formula	space group	case	theory	remark	equilibrium activation energy for diffusion by the vacancy mechanism, relative to its most stable site [eV]
Mo	Im-3m	dissolved Sc	optB86b-vdW on r²SCAN geometries	the same calculation in r2SCAN missed its lab check on differences between solutes	4.08
W	Pm-3n, cubic	La solute	RPBE on r²SCAN geometries	the same calculation in r2SCAN missed its lab check on differences between solutes	4.93
Ag	Fm-3m	dissolved Cd	optB86b-vdW on r²SCAN geometries	the same calculation in r2SCAN missed its lab check on differences between solutes	1.56